First-principles data

4H-SiC (space group P6₃mc) with 0.781% of the Si atoms replaced by P (3.8×10²⁰ cm⁻³), neutral impurity under periodic boundary conditions, cubic-like (k) site surrounded by 4 C, site-symmetry group 3m, cell held at the undoped r2SCAN lattice, without spin-orbit coupling / LAK on r²SCAN geometries (remark: the same calculation in HSE06 missed its lab check; another form is close in energy, and other methods may prefer it) / calculated Eg(charged) − Eg(neutral) for the undoped host with as many extra electrons in jellium: -0.009 eV / optical mass m_opt with the donors replaced by host atoms and jellium at the same free-electron count: 0.421 m0 / unscreened plasma frequency of the undoped host with the same number of electrons in a jellium background: 1.11 eV
Si-N bond scission by aqueous H₃PO₄ in Si(NHSiH₃)₃-NH₂ (a model cluster for Si3N4), 3 additional explicit water molecules, 1 M etchant, associative mechanism / LC-ωPBE-D3(BJ)/SMD//B3LYP-D4 (remark: this method missed its lab check; ωB97M-V's Si-N barriers are far below those from measured etch rates) / Gibbs energy of activation at 25 °C taken as the largest increase from the reactants or any preceding minimum: 32.6 kJ mol⁻¹ / log10 of the Eyring rate constant per bond (s⁻¹) at 25 °C and 1 M etchant: 7.1
process e⁻ + SiCl₂(PH₃) → SiCl₂⁻ + PH₃ (DEA, gas phase) / CCSD(T)//ωB97X-D3(BJ) (remark: not checked against measurements) / thermodynamic threshold energy at 0 K: -0.90 eV
a-Al₂O₃ with a surface OH coverage of 7.2 per nm², reaction C6H13S* + H* → HexSH at a full inhibitor layer of hexanethiol (bound by HexSH + OH* → C6H13S* + H2O; 4.5 per nm²), slab cell with a surface area of 1.11 nm² / r²SCAN+rVV10 (remark: one patch of a glass that a learned potential made; the slab has a lower form) / Bader charge on the reacting Al atom in the transition state: 2.56 e / Bader charge on the reacting O atom in the transition state: -1.60 e / Bader charge on the reacting H atom in the transition state: 0.42 e / Bader charge on the reacting S atom in the transition state: -0.62 e
the reaction RhF5* → RhF4* + F* on Rh(111) / r²SCAN+rVV10//rev-vdW-DF2 (remark: the same calculation in rev-vdW-DF2 missed its lab check; the slab's lower magnetic state isn't used) / forward activation barrier from the adsorbed reactant: 0.48 eV
monoclinic hafnium oxide, Niᵢ, charge 0, atom: O with 1 Ni at 1.87 Å and 3 Hf at 2.09 to 2.21 Å, 1.9 Å from the defect / r²SCAN ΔSCF (remark: such values missed their lab check) / ΔEB(O 1s) relative to the same site in the perfect lattice: 0.75 eV / ΔEB(O 1s) relative to the perfect-crystal O site average: 0.51 eV / initial-state O 1s binding-energy shift with respect to the corresponding site in the pristine crystal: 0.85 eV / core-hole screening component of the oxygen 1s XPS chemical shift vs. the same crystallographic site in the defect-free crystal: -0.10 eV
isolated neutral Cr–Xe atom pair, lowest state found, E(AB) − E(A) − E(B) / scalar-relativistic ωB97M-V (remark: not checked against measurements) / potential energy of interaction with the atoms 0.7 Å apart: 654.2 eV / potential energy of interaction with the atoms 0.8 Å apart: 412.1 eV / potential energy of interaction with the atoms 0.9 Å apart: 270.1 eV / potential energy of interaction with the atoms 1 Å apart: 178.5 eV / potential energy of interaction with the atoms 1.1 Å apart: 117.9 eV / potential energy of interaction with the atoms 1.2 Å apart: 79.96 eV
amorphous InGaZnO_x (In/Ga/Zn molar ratio 4/1/1), nearest metal to an H on metal at an O vacancy holding one H (charge +1) / r²SCAN (remark: such values missed their lab check, which had only other elements; a learned potential made the glass; some sites include a lasting rearrangement of the glass) / absolute value of C_Q(¹¹⁵In), averaged over 8 In-occupied sites: 238 MHz / smallest absolute ¹¹⁵In quadrupole coupling constant C_Q among 8 sites where the atom is In: 66 MHz / max. absolute ¹¹⁵In QCC (C_Q, 8 In sites): 388 MHz / 1σ spread in the magnitude of C_Q(¹¹⁵In) across 8 In sites: 109 MHz / size of the quadrupole coupling C_Q of ¹¹⁵In (mean over the 5 sites where it's bonded to 4 O and 1 H): 288 MHz / size of the quadrupole coupling C_Q of ¹¹⁵In (mean over the 3 sites where it's bonded to 5 O and 1 H): 155 MHz
4H-silicon carbide in #186, Vac_{C}-Vac_{Si}, hexagonal C site plus cubic (k) Si site, M(q = -2) = 0 μ_B, M(q = -3) = 1 μ_B / r²SCAN + one-dimensional multiphonon theory with HSE06 coupling (remark: one charge would lose its carrier to a band; such values missed their lab check badly, and real capture can be far faster) / σn(T = 300 K) for direct multiphonon capture of an electron at a defect of charge -2: 1.4e-20 cm²
aqueous cleavage of the Si-N bond of SiCl(OH)2-NHSiH3 (a cluster model of nitride with leftover Cl) by water (helped by H3PO4), 3 additional explicit water molecules, 1 M etchant, associative mechanism / LC-ωPBE-D3(BJ)/SMD//B3LYP-D4 (remark: this method missed its lab check) / ΔG of the reactant complex vs. separated reactants (25 °C): 14.0 kJ mol⁻¹ / G_rel of the 1st TS (forming Si–O bond, 25 °C, zero at separated reactants): 47.7 kJ mol⁻¹ / Gibbs free energy of the first intermediate (adduct) relative to the separated reactants at 25 °C: 37.8 kJ mol⁻¹ / free energy of the second transition state (2 hydrogen transfers) with respect to the isolated reactants at 25 °C: 41.0 kJ mol⁻¹ / G_rel of intermediate 2 (adduct, 25 °C, reference: reactants at infinite separation): -3.8 kJ mol⁻¹ / relative Gibbs energy of TS3 (Si-N scission, 25 °C, separated reactants = 0): 19.1 kJ mol⁻¹
monoclinic IGZO in #10, Sn_{Ga}-Fᵢ, Ga and Zn ordered in rows, charge +1, spin 1/2, about Cs symmetry, nucleus: O with 2 Ga at 1.81 to 2.01 Å, with the most spin / r²SCAN on HSE06 geometries / CQ(¹⁷O): -7.04 MHz / ∫(ρ↑ − ρ↓) dV over the atom's Voronoi cell: 0.503 electrons
the gas-phase reaction TaCl4(SMe) → TaCl4 + SMe / a collision-limit estimate on ωB97M(2)//PBE0-D3(BJ) (remark: not checked against measurements) / upper-bound log10 k(p→∞) at 200 °C, with k in s⁻¹: -11.0 / upper-bound log10 k(p→∞) at 300 °C, with k in s⁻¹: -5.8 / upper-bound log10 k(p→∞) at 400 °C, with k in s⁻¹: -2.2
homonuclear pair of neutral barium atoms in isolation, lowest state found, E(AB) − E(A) − E(B) / scalar-relativistic r²SCAN (remark: not checked against measurements) / potential energy of interaction with the atoms 0.35 Å apart: 10913.8 eV / potential energy of interaction with the atoms 0.4 Å apart: 7529.5 eV / potential energy of interaction with the atoms 0.45 Å apart: 5378.4 eV / potential energy of interaction with the atoms 0.5 Å apart: 3838.7 eV / potential energy of interaction with the atoms 0.6 Å apart: 2098.0 eV / potential energy of interaction with the atoms 0.7 Å apart: 1279.4 eV
hydrogen-terminated Si(001)-2×1 surface, reaction SiHCl3(g) + H* → SiHCl2* + HCl(g) (exchange with a surface group; the two bonds swap partners) at a surface Ge atom next to Si, lateral cell area of 2.36 nm² / RPBE//r²SCAN+rVV10 (remark: not checked against measurements) / activation barrier from the adsorbed state: 2.21 eV / apparent barrier referenced to separated reactants: 2.45 eV / energy barrier of the reverse surface reaction, from adsorbed products: 1.31 eV / overall activation energy, largest rise from any state to a later one, with desorption included: 2.45 eV
SiClF₃ on the mixed cobalt/silicon-terminated CoSi (100) surface / r²SCAN+rVV10//rev-vdW-DF2 (remark: the same calculation in rev-vdW-DF2 missed its lab check on binding energies; the slab's lower magnetic state isn't used) / harmonic Gibbs free energy of adsorption at 10 Pa and 200 °C: 0.65 eV / harmonic Gibbs free energy of adsorption at 10 Pa and 300 °C: 0.89 eV / harmonic Gibbs free energy of adsorption at 10 Pa and 400 °C: 1.12 eV
the gas-phase dissociative electron attachment e⁻ + ZrH3(SH) → ZrH3⁻ + SH / PBE0-D3(BJ)//ωB97X-D3(BJ) (remark: not checked against measurements; a ground state's spin is unsure) / thermodynamic threshold energy at 0 K: 3.21 eV
clean RuAl(110) surface, surface Ru atom (bonded to 6 Al and 4 Ru, and to 2 Si of the adsorbate; 0.1 Å above the adsorbate-free surface's top heavy atom) beside reacted Si2Cl6 (split into Cl3Si2 (on Ru) and 3 × Cl (on Al and Ru)), 1.00 nm⁻² coverage / PBEsol ΔSCF on r²SCAN+rVV10 geometries (remark: its lab check passed, but had no case like this; its calibration, in a metal, may not carry over; other products may be lower) / Fermi-referenced Ru 3d5/2 XPS binding energy calibrated to a single measured peak: 279.29 eV
tetragonal lanthanum disilicide in #141, Si_{La} / RPBE + dilute-defect thermodynamics with r²SCAN vibrations (remark: not checked against measurements) / log₁₀ of the thermal-equilibrium defect concentration per lattice site at 400 °C at exact stoichiometry: -7.8 / log10 of the equilibrium defect site fraction (per lattice site) at 400 °C, 0.2 at.% La excess: -17.8 / log10 of the equilibrium defect site fraction (per lattice site) at 400 °C, 0.2 at.% Si excess: -3.1
SiHBr₃* on tetragonal MoSi₂(110) (Mo/Si termination) / rev-vdW-DF2 (remark: this method missed its lab check on binding energies) / harmonic Gibbs free energy of adsorption at 10 Pa and 200 °C: -1.10 eV / harmonic Gibbs free energy of adsorption at 10 Pa and 300 °C: -0.84 eV / harmonic Gibbs free energy of adsorption at 10 Pa and 400 °C: -0.58 eV
atomic Br adsorbed on TiN(111), with a full layer of NH in the places of the next N, adsorbate density 1.08 nm^-2 / r²SCAN+rVV10 (remark: an idealized termination) / E_def(surface): 0.24 eV / interaction energy of the strained adsorbate and surface in the distortion/interaction analysis: -2.94 eV / non-local van der Waals contribution to the adsorption energy: -0.13 eV / ΔE_ZPE on adsorption: 0.01 eV / highest harmonic ν̃ of the adsorbate: 110 cm-1
diamond cubic silicon, Al_{Si}-In_{Si}, charge -1, spin 1/2, about C3v symmetry, nucleus: Si with 3 Si at 2.33 to 2.34 Å and 1 In at 2.52 Å, 4.17 Å from the atom with the most spin, mean of 3 alike / HSE (remark: the isotropic part lacks core polarization) / ²⁹Si HFC Axx (principal value of smallest magnitude): -2.07 MHz / ²⁹Si A-tensor principal component of second-largest magnitude: -2.75 MHz / ²⁹Si principal hyperfine coupling constant of largest magnitude: -12.5 MHz
the aqueous equilibrium [Fe(C3H2O4)(H2O)4]⁺ + C3H2O4²⁻ ⇌ [Fe(C3H2O4)2(H2O)2]⁻ + 2 H2O, ligand, in any protonation state: malonate / ωB97M-V/SMD//B3LYP-D4 with 12 explicit outer waters (remark: this method missed its lab check; the method's mean absolute error on like measurements is 1.8 log units) / log10 of the stability constant at 25 °C: 7.5 / ΔrG⦵(25 °C): -42.7 kJ mol⁻¹
wurtzite gallium nitride in #186, Mn_{Ga}, net magnetization 4 μB (q = 0), 5 μB (q = -1) / r²SCAN (remark: such values missed their lab check) / PL FWHM (0 K, hole capture, initial charge -1): 0.42 eV
otherwise bare InP(001)(2×4) mixed-dimer surface, reaction C2H5* → H* + C2H4(g) (β-hydride elimination; the group's β H atom goes to a surface P atom that is bonded to its site) at the two atoms of one dimer (In-C2H5 and bare P), lateral cell area of 2.77 nm² / r²SCAN+rVV10 / zero-point energy correction to the activation energy: -0.18 eV / ΔZPE of reaction (to separated products): -0.14 eV